{"formula": "Be2SrP2", "sg": "I4/mmm", "xc": "PBEsol", "remark": "without LO-TO splitting", "highest optical phonon frequency at Γ [cm^-1]": 579}